First-principles data

Calculations on Ca2Ge3MgPt4 [P-4m2, No. 115] (biaxially strained by -1% in the (110) plane) with HISS yield a density of states N(E) averaged over approximately E_F ± 0.2 eV of 0.396 states/eV per atom.